| crystal | system | theory | remark | result |
|---|---|---|---|---|
| gaseous IrI(CO)2 | name: dicarbonyliodoiridium | ωB97M-V//ωB97X-D3(BJ) | - | Ir 5d character of the vertically ionized orbital 79 %; Ir 6s character of the vertically ionized orbital 17 %; rms radius of the hole orbital for vertical ionization 1.2 Å |
| gaseous IrH(PF3)2 | name: hydridobis(trifluorophosphine)iridium | ωB97M-V//ωB97X-D3(BJ) | - | Ir 5d character of the vertically ionized orbital 75 %; Ir 6s character of the vertically ionized orbital 10 %; P 3p character of the vertically ionized orbital 7 %; rms radius of the hole orbital for vertical ionization 1.4 Å |
| gaseous Ir(O2CH)2 | name: bis(formato)iridium | ωB97M-V//ωB97X-D3(BJ) | - | Ir 5d character of the vertically ionized orbital 72 %; Ir 6s character of the vertically ionized orbital 22 %; rms radius of the hole orbital for vertical ionization 1.3 Å |
| gaseous Ir(PF3)2 | name: bis(trifluorophosphine)iridium | ωB97M-V//ωB97X-D3(BJ) | - | Ir 5d character of the vertically ionized orbital 46 %; P 3s character of the vertically ionized orbital 19 %; P 3p character of the vertically ionized orbital 18 %; F 2p character of the vertically ionized orbital 8 %; proportion of the orbital losing an electron on vertical ionization that is not described by the free atoms' occupied shells 9 %; rms radius of the hole orbital for vertical ionization 1.8 Å |
| gaseous Ir(CO)2(NO) | name: dicarbonyl(nitrosyl)iridium | ωB97M-V//ωB97X-D3(BJ) | - | Ir 5d character of the vertically ionized orbital 78 %; Ir 6s character of the vertically ionized orbital 20 %; rms radius of the hole orbital for vertical ionization 1.2 Å |
| gaseous IrMeCl | name: chloro(methyl)iridium | ωB97M-V//ωB97X-D3(BJ) | a ground state's spin is unsure; not a one-electron transition, so may not be a spectrum's first strong band | Ir 5d character of the vertically ionized orbital 84 %; Cl 3p character of the vertically ionized orbital 15 %; rms radius of the hole orbital for vertical ionization 1.4 Å |
| gaseous Ir(acac)3 | name: tris(acetylacetonato)iridium | ωB97M-V//ωB97X-D3(BJ) | - | Ir 5d character of the vertically ionized orbital 66 %; O 2p character of the vertically ionized orbital 21 %; C 2p character of the vertically ionized orbital 10 %; rms radius of the hole orbital for vertical ionization 1.7 Å |
| gaseous Ir(C2H4)2 | name: bis(ethylene)iridium | ωB97M-V//ωB97X-D3(BJ) | - | Ir 5d character of the vertically ionized orbital 63 %; Ir 6s character of the vertically ionized orbital 28 %; C 2p character of the vertically ionized orbital 9 %; rms radius of the hole orbital for vertical ionization 1.4 Å |
| gaseous IrMe2 | name: dimethyliridium | ωB97M-V//ωB97X-D3(BJ) | - | Ir 5d character of the vertically ionized orbital 97 %; rms radius of the hole orbital for vertical ionization 1.1 Å |